Computed values

Within PBEsol, CaB2SiO6 in R-3 is found to have a bulk modulus of 148 GPa.
BaYCuSe3 (barium yttrium copper selenide) in P2_1/m was studied in PBEsol, where its bulk modulus equals 49 GPa.
Within PBEsol, CaLaPd2As2 (calcium lanthanum palladium arsenide) in P-3m1 is found to have a bulk modulus of 86 GPa.
Ta5Co intermetallic in C2/m was studied in EAM (force field), where its bulk modulus equals 165 GPa.
Within SevenNet-0 (machine-learned potential), Zn2SnGeAs4 in I-4 is found to have a bulk modulus of 52 GPa.
Within PET-MAD-S 1.6 (machine-learned potential), Zr6C5 (zirconium carbide) in C2/m is found to have a bulk modulus of 166 GPa.
Al2TeSe4 in I4/m was studied in r2SCAN, where its bulk modulus equals 22 GPa.
Within PET-MAD-S 1.6 (machine-learned potential), CaRhN in P4/mmm is found to have a bulk modulus of 106 GPa.
Within PBEsol, BaScAuTe3 (barium scandium gold telluride) in P2_1/m is found to have a bulk modulus of 37 GPa.
Within PET-MAD-S 1.6 (machine-learned potential), InGa5Sb3BiAs2 in Pm is found to have a bulk modulus of 49 GPa.
Within r2SCAN, Zr3RuLi2 intermetallic in P4/mmm is found to have a bulk modulus of 81 GPa.
Ba3SrSb4O14 in Amm2 was studied in MACE-MPA-0 (machine-learned potential), where its bulk modulus equals 102 GPa.
Within SevenNet-l3i5 (machine-learned potential), V4CrMo4 in C2/m is found to have a bulk modulus of 226 GPa.
Within PET-OMat-S (machine-learned potential), Ag14MnAu intermetallic in P-1 is found to have a bulk modulus of 88 GPa.
Within PBEsol, Ba2SrCl6 in P-62m is found to have a bulk modulus of 40 GPa.
Ag3Cu2 intermetallic in P4/nmm was studied in EAM (force field), where its bulk modulus equals 113 GPa.
Within MACE-MPA-0 (machine-learned potential), AgCuAl intermetallic in P2_1/m is found to have a bulk modulus of 101 GPa.
Within PET-OMat-S (machine-learned potential), Cd2MgZn5Te8 (cadmium magnesium zinc telluride) in Cm is found to have a bulk modulus of 39 GPa.
MgCdZnSe3 (magnesium cadmium zinc selenide) in Imm2 was studied in PBEsol, where its bulk modulus equals 54 GPa.
PtSbSe in P3m1 was studied in PET-OMat-S (machine-learned potential), where its bulk modulus equals 73 GPa.
CoPt2Ni4 intermetallic in R3m was studied in EAM (force field), where its bulk modulus equals 183 GPa.
MgZn2NiO4 in Cmmm was studied in HSE06, where its bulk modulus equals 188 GPa.
Zr2CuZn6 intermetallic in P-3m1 was studied in PET-OMAD-S (machine-learned potential), where its bulk modulus equals 112 GPa.
Within PBEsol, Al2TaNbO8 (aluminum tantalum niobium oxide) in Cm is found to have a bulk modulus of 190 GPa.